{"formula": "TiNbRu2", "sg": "P4/mmm", "xc": "HSE06", "compression modulus [GPa]": 255}
{"formula": "NbCuSn", "sg": "#194", "xc": "HSE06", "min. optical phonon freq. at Γ (imag. as negative) [cm-1]": 69.13}
{"formula": "wurtzite BeO", "sg": "#186", "xc": "HSE06+BSE", "binding energy of the lowest Q = 0 exciton [eV]": 0.661, "lowest optically allowed excitonic transition energy [eV]": 8.872, "589 nm refractive index with excitonic contributions included": 1.792, "observed": "exciton binding energy = 175 meV (wurtzite), refractive index = 1.73"}
{"formula": "RbLaF₄", "sg": "#123", "xc": "TM", "calculated lowest direct band-gap energy E_dir [eV]": 6.611}